When a (0001) slab of NbNi3 (ca. 13 Å thick, outermost niobium exchanged for titanium) is calculated with PBEsol, the density of states N(E) averaged over approximately EF ± 0.2 eV is 0.452 states/eV per atom.